DFT results

r²SCAN run on niobium silicide (Nb3Si2) in P4/mbm, no. 127, (110) facet, Nb2Si2 termination above Si finished: work function = 4.42 eV
r2SCAN with HSE06 band edges run on indium gallium nitride (InGa3N4) in P3m1, no. 156, vacancy on the Ga sublattice, on the 1b lattice site, (x, y, z) = (1/3, 2/3, 0.26) finished: transition level above valence band (-2/-3) = 1.83 eV, transition level below conduction band (-2/-3) = 0.02 eV
DD-RSH-CAM run on Mg3BiN in Pm-3m, O on N's site finished: transition level above valence band (+1/0) = 1.12 eV, transition level below conduction band (+1/0) = 0.00 eV
r²SCAN run on Al3 Co1 Ni1 Pd1 Zr3 in P-6, no. 174, (10-10) facet, Al termination above Pd finished: work function = 4.51 eV
r²SCAN run on calcium zinc oxide (Ca3ZnO4) in P4/mmm, no. 123 finished: energy above hull = 84 meV/atom, cohesive energy = 5.13 eV/atom, density = 4.04 g/cm³
r²SCAN run on intermetallic Ba5Mg2 in Ibam, no. 72, (110) facet, Ba termination above Mg finished: surface energy = 0.36 J/m2
r2SCAN+U run on Ag2 O8 P2 V1 in P2_1/c, no. 14, (011) facet, a half layer of O termination above a half layer of O and Ag2O, from the bulk band edges finished: ionization energy = 6.30 eV
r2SCAN with HSE06 band edges run on Cd1 Ga1 P1 S1 in R3m, no. 160, vacancy on the P sublattice (remark: further charges may be stable) finished: transition level above valence band (-1/-2) = 1.86 eV, transition level below conduction band (-1/-2) = 0.27 eV